NiFe (P4/mmm, #123), +6.75% shear, axes [001] and [110] by DFT-PBE => average nearest-neighbour interatomic distance 2.452 Å, minimum first-shell distance around Ni 2.443 Å, longest Ni–X distance (X = first-shell neighbor) 2.594 Å
beta-silicon nitride, at a pressure of 3 GPa by DFT-r2SCAN => hole conductivity effective mass (directional harmonic mean) 1.009 m_0
KSn2Cl5 (I4/mcm), at 2 GPa by DFT-PBE (remark: without LO-TO splitting) => highest-frequency Γ mode without LO–TO splitting 237 cm⁻¹
RuCo3NiSi10 (Cm, #8), uniaxially strained by +1% along [010] by DFT-r2SCAN => unit-cell parameter a 12.60 Å, lattice parameter b 3.805 Å, cell parameter along the c axis 9.341 Å, density 5.226 g cm⁻³, average nearest-neighbour interatomic distance 2.306 Å, minimum first-shell distance around Ru 2.409 Å
Nb2WMoSe8 (Pmm2, #25), (010) biaxial strain, ε = +1% by GFN1-xTB (tight binding) => density of states within about 0.4 eV of the Fermi energy 0.616 states/eV per atom, strain energy per atom 1.606 meV/atom, average in-plane stress (tensile positive) 1.174 GPa
Be3MgO4 (I-42m, #121) by DFT-PBE => lowest ω_opt(Γ) (< 0 if imaginary) 338.1 cm⁻¹
MgZnSe2 (P-4m2) by DFT-PBEsol (remark: without LO-TO splitting) => highest-frequency Γ mode without LO–TO splitting 304 cm⁻¹
Sn2SbVO6 (Pmm2, #25), fixed Sn2SbNbO6 cell by DFT-PBE => magnetic moment 0.06 μB/atom
Nd2SbO2 (I4/mmm, #139), (110) biaxial strain, ε = +2% by PET-OMat-S (machine-learned potential) => volume 22.8 Å^3/atom
alpha-PbO2-type titanium dioxide, (001) biaxial strain, ε = -1.5% by DFT-PBE => theoretical lowest direct bandgap 2.644 eV [experimental value: unstrained TiO2 (anatase, I41/amd): smallest direct gap = 3.5 eV]
Cu2FeF6 (P4_2/mnm, #136) by PBE+U => formation energy per atom -2.08 eV atom⁻¹
In6As5Sb (P3m1, #156), (11-20) biaxial strain, ε = -3% by DFT (LDA) => volume 27.7 Å^3/atom